Computed values

1. MoAg in #166: DFT-PBE (remark: doubtful: it includes the strain energy of another functional's geometry) relative energy vs. the P21/m polymorph 113.5 meV per atom
2. Ti3Mo3Al4 in Amm2: DFT-PBEsol volume 15.5 A^3/atom
3. HfTiO4 in Pnc2: DFT-PBE m_e* 1.97 m_e
4. KLaTi2O6 in Amm2, +1% biaxial strain in the (001) plane: PBEsol+U volume 12.1 A^3/atom
5. Hf2Si3CGe4 in #160: DFT-r2SCAN (remark: doubtful) DOS within ~0.2 eV of E_F 0.403 states/eV per atom
6. Ca3Cu2O4Cl2 in I4/mmm, +1% biaxial strain in the (001) plane: MACE-MPA-0 (machine-learned potential) volume 15.1 A^3/atom
7. ordered In0.875Al0.125As in #25, +4.5% biaxial strain in the (001) plane, other dimensions held: DFT-r2SCAN theoretical E_g 0.00 eV
8. LaYAl2O6 in #123, at 10 GPa: PBE0@PBE theoretical minimum direct energy gap 6.099 eV